Simulation summary

An In atom (bonded to 4 O and 1 H; to 5 O without the defect; 2.32 Å from the defect) at an O vacancy holding two H (charge +2; as one H on metal and a hydroxyl; the missing O was bonded to 4 In; nearest metals In at 2.3 Å, In at 2.3 Å, In at 2.3 Å, In at 2.6 Å and Ga at 3.6 Å) in low-density a-InGaZnO4 (ρ = 5.53 g/cm³) was studied in HSE06 on r²SCAN geometries (remark: such values missed their lab check, which had only other elements; a learned potential made the glass), where its C_Q (e²qQ/h) of ¹¹⁵In equals 279 MHz.